First-principles data

Crystal	Symmetry	Theory	Optical reflectivity R at 450 nm [%]	Optical reflectivity R at 550 nm [%]	Optical reflectivity R at 633 nm [%]	Optical reflectivity R at 650 nm [%]
Pd4Te3Se2	C2/m	r2SCAN meta-GGA	63	71	74	75
ScPd4Au4	I4/mmm	r2SCAN meta-GGA	49	52	57	59
BiIn2SnSe4	P2/m	r²SCAN+rVV10	57	55	57	58
La2PdN	Cmcm	r2SCAN meta-GGA	34	39	47	47
Zn4NbZr5	P4/mmm	r2SCAN meta-GGA	55	53	53	53
Ni9Mn2Nb	P4/mmm	r2SCAN meta-GGA	62	62	60	59
Ir2FeCr	Pmmm	r2SCAN meta-GGA	63	64	66	66
Zn2CuRh	P4/mmm	r2SCAN meta-GGA	50	50	48	48
Zn8Ag3Ba3	Immm	r2SCAN meta-GGA	54	53	58	58
Hf6CuP2	P-62m	r2SCAN meta-GGA	49	51	54	53
Co2LaB2C	I4/mmm	r2SCAN meta-GGA	52	57	56	56
InAuZrMg	Pmmm	r2SCAN meta-GGA	39	44	48	49